DFT results

Compound & Space group & System & Functional & Remark & Result \\
\hline
LaGaTeSe & No. 6 & superlattice, 2/2 stacking & DFT-r2SCAN & - & hole effective mass m$_h$* harmonically averaged over directions 0.366 m₀; 50th-percentile optical transition energy 3.674 eV \\
wurtzite MgS & - & - & GLLB-SC & - & hole effective mass m$_h$* harmonically averaged over directions 0.846 m₀ \\
K$_2$Na$_2$PoTe & No. 99 & superlattice, 1/1 stacking & DFT-r2SCAN & doubtful & hole effective mass m$_h$* harmonically averaged over directions 0.706 m₀ \\
NaLiSc2S4 & P3m1 & 3 + 3 superlattice & mBJ & - & hole effective mass m$_h$* harmonically averaged over directions 0.666 m₀; 50th-percentile optical transition energy 5.627 eV \\
GaVO$_4$ & No. 82 & - & DFT-PBEsol & doubtful & hole effective mass m$_h$* harmonically averaged over directions 4.447 m₀ \\
BaSrOTe & No. 28 & superlattice, 2/2 stacking & DFT-HSE06 & - & hole effective mass m$_h$* harmonically averaged over directions 0.544 m₀ \\
Ba$_3$STe$_2$ & No. 164 & - & DFT-PBEsol & - & hole effective mass m$_h$* harmonically averaged over directions 0.412 m₀ \\
AgAlS2 & P3m1 & - & DFT-HSE06 & - & hole effective mass m$_h$* harmonically averaged over directions 0.668 m₀ \\